Q: What does r2SCAN, for one domain at 0 K give for Na3(SeO3)F in R3m, no. 160?
A: The size of the longitudinal piezoelectric coefficient d along c is 6.0 pC/N.

Q: What does r2SCAN, for one domain at 0 K give for KSrF3 in R3c?
A: The size of the longitudinal piezoelectric coefficient d along c is 6.0 pC/N.

Q: What does r2SCAN, for one domain at 0 K give for BaCa2PN in Cc, no. 9?
A: The size of the longitudinal piezoelectric coefficient d along c is 24.3 pC/N.

Task: estimate the r2SCAN, for one domain at 0 K result for NaZnP in F-43m, no. 216.
Answer: size of the longitudinal piezoelectric coefficient d along c 0.0 pC/N

Q: What does r2SCAN, for one domain at 0 K give for K3MoO3F3 in R3, no. 146?
A: The size of the longitudinal piezoelectric coefficient d along c is 19.0 pC/N.

Q: What does r2SCAN, for one domain at 0 K give for Li2CaSiO4 in I-42m, no. 121?
A: The size of the longitudinal piezoelectric coefficient d along c is 0.0 pC/N.

Q: What does PBEsol, for one domain at 0 K give for Na3AsS4 in Pmn21?
A: The size of the longitudinal piezoelectric coefficient d along c is 20.9 pC/N.

Task: estimate the PBEsol, for one domain at 0 K result for SrZnGeO4 in I-4, no. 82.
Answer: size of the longitudinal piezoelectric coefficient d along c 0.0 pC/N

Q: What does r2SCAN+rVV10, for one domain at 0 K give for KSbP2S6 in P212121?
A: The size of the longitudinal piezoelectric coefficient d along c is 0.0 pC/N.

Task: estimate the r2SCAN, for one domain at 0 K result for Li2GeO3 in P61.
Answer: size of the longitudinal piezoelectric coefficient d along c 16.7 pC/N

Task: estimate the a symmetry test for piezoelectricity result for Cs2SnS3 in Cmcm, no. 63.
Answer: size of the longitudinal piezoelectric coefficient d along c 0.0 pC/N, largest coupling of a longitudinal thickness vibration 0.0 %, largest longitudinal piezoelectric strain coefficient 0.0 pC/N, largest longitudinal piezoelectric stress coefficient 0.00 C/m², largest transverse coefficient e31,f of a clamped film 0.00 C/m² and largest longitudinal piezoelectric voltage coefficient 0 mV m/N

Task: estimate the r2SCAN, for one domain at 0 K result for Dy3AgGeS7 in P6_3, no. 173.
Answer: size of the longitudinal piezoelectric coefficient d along c 48.6 pC/N

Task: estimate the r2SCAN, for one domain at 0 K result for BaCO3 in P6_3mc, no. 186.
Answer: size of the longitudinal piezoelectric coefficient d along c 10.2 pC/N

Q: What does r2SCAN, for one domain at 0 K give for Li3H2F in Cmc2_1, no. 36?
A: The size of the longitudinal piezoelectric coefficient d along c is 101.2 pC/N.

Task: estimate the r2SCAN+rVV10, for one domain at 0 K result for AgGaI4 in I-4, no. 82.
Answer: size of the longitudinal piezoelectric coefficient d along c 0.0 pC/N

Q: What does r2SCAN+rVV10, for one domain at 0 K give for Rb6ZnTe4 in P6_3mc, no. 186?
A: The size of the longitudinal piezoelectric coefficient d along c is 53.2 pC/N.